Computed values

According to r²SCAN, Ca3(BO3)2 in P-1 (remark: has imaginary modes; without LO-TO splitting) has a maximum zone-center phonon frequency (no LO-TO splitting) of 1303 cm⁻¹.

At the HSE06 + spin-orbit coupling level, p-type transport in WCaSrBaO6 in P-1, triclinic (remark: The holes are so heavy that they may hop rather than move in bands, which the calculation assumes) shows an absolute Seebeck coefficient S(T = 300 K) at doping level N = 1e+18 cm⁻³ of 802 μV K⁻¹, an absolute Seebeck coefficient S(T = 300 K) at doping level N = 1e+19 cm⁻³ of 604 μV K⁻¹, an absolute Seebeck coefficient S(T = 300 K) at doping level N = 1e+20 cm⁻³ of 406 μV K⁻¹ and an absolute Seebeck coefficient S(T = 300 K) at doping level N = 1e+21 cm⁻³ of 210 μV K⁻¹.

At the r²SCAN level, TiSrBaO4 in I4mm, tetragonal shows a c_V(298 K) of 0.432 J/g·K.

At the r²SCAN level, GaLa2SbO7 in Imma, orthorhombic (at 600 K) shows an a-axis lattice thermal conductivity of 1.8 W m⁻¹ K⁻¹, a lattice thermal conductivity along [010] of 2.1 W m⁻¹ K⁻¹ and a phonon thermal conductivity parallel to c of 1.9 W m⁻¹ K⁻¹.

According to r²SCAN + spin-orbit coupling, electrons as charge carriers in hydrated lime in P21/c, monoclinic has an absolute Seebeck coefficient S(T = 300 K) at doping level N = 1e+18 cm⁻³ of -402 μV K⁻¹, an absolute Seebeck coefficient S(T = 300 K) at doping level N = 1e+19 cm⁻³ of -212 μV K⁻¹ and an absolute Seebeck coefficient S(T = 300 K) at doping level N = 1e+20 cm⁻³ of -68 μV K⁻¹.

At the HSE06 + spin-orbit coupling level, In4SeS3 in Pmn21 shows an undoped Seebeck coefficient at 900 K of -554 μV K⁻¹.

According to r²SCAN+U+rVV10, cesium trichlorotitanate(III) in C2/m, monoclinic has a vibrational free energy at 50 K of 26 meV atom⁻¹, a vibrational free energy at 100 K of 21 meV atom⁻¹, a vibrational free energy at 200 K of -3 meV atom⁻¹, a vibrational free energy at 298 K of -39 meV atom⁻¹, a vibrational free energy at 600 K of -189 meV atom⁻¹ and a vibrational free energy at 1000 K of -449 meV atom⁻¹.

According to HSE06 + spin-orbit coupling, p-type transport in CuK2P in Cmcm, orthorhombic has an absolute Seebeck coefficient S(T = 900 K) at doping level N = 1e+18 cm⁻³ of 787 μV K⁻¹, an absolute Seebeck coefficient S(T = 900 K) at doping level N = 1e+19 cm⁻³ of 589 μV K⁻¹, an absolute Seebeck coefficient S(T = 900 K) at doping level N = 1e+20 cm⁻³ of 392 μV K⁻¹ and an absolute Seebeck coefficient S(T = 900 K) at doping level N = 1e+21 cm⁻³ of 204 μV K⁻¹.

At the r²SCAN+rVV10 level, Bi2SnMg in I-42d, tetragonal shows an average frequency weighted by the Mg partial VDOS of 214 cm⁻¹, an average frequency weighted by the Sn partial VDOS of 120 cm⁻¹ and an average frequency weighted by the Bi partial VDOS of 73 cm⁻¹.

At the r²SCAN level, CsCl-type NiMn (at 600 K) (remark: metallic, and in good metals electrons carry most of the heat; by PBEsol, their part is 230 W/(m K) at 300 K; the lattice part leaves out scattering by electrons, so may be too high) shows a lattice contribution to the thermal conductivity of 18 W m⁻¹ K⁻¹, a κ_L (isotopically pure) of 19 W m⁻¹ K⁻¹, a κ_lat (grain size 100 nm) of 15 W m⁻¹ K⁻¹, a lattice component of thermal diffusivity of 5.4 mm²/s, an isochoric heat capacity per unit volume of 3.25 MJ/(m³ K) and a mode-heat-capacity-weighted average anharmonic linewidth as a percentage of frequency of 0.83.

At the r²SCAN+rVV10 level, MoWSe4 in P-6m2, hexagonal shows a V/N of 21 Å³ per atom.

According to r²SCAN, GaScCaS4 in Imma, orthorhombic (at 600 K) has a 100 × F_cubic/F_harmonic at classical thermal displacements of 28, a percentage share of four-phonon interactions in the scattering of heat-conducting phonons of 10 and a 100 × κ_C/(κ_P + κ_C) of 12.